Calculations on hexagonal TiMoCN (space group P-6, #174) (on the lattice of ZrMoCN) with DFT-PBEsol yield a ρab (phonon-limited, 300 K) of 97.45 micro-ohm cm, a phonon-limited electrical resistivity ρc at 300 K of 110.3 micro-ohm cm, a total EPC strength λ of 0.856 and a 300 K electron mean free path of 1.915 nm.